Within r²SCAN+rVV10, a RbBr (100) [Fm-3m]/ZnWO4 (110) [P2/c] stack, coincidence cell 2 is found to have a work of separation W_sep of 0.537 J/m2, a minimum atom–atom distance between film and substrate of 2.41 Å and an interface dipole potential of -2.65 eV.
Within r2SCAN, La on amorphous ZrO2 (remark: a learned potential made the glass; this method failed a lab check: effective work function on HfO₂) is found to have an effective workfunction Φ_eff of 3.57 eV.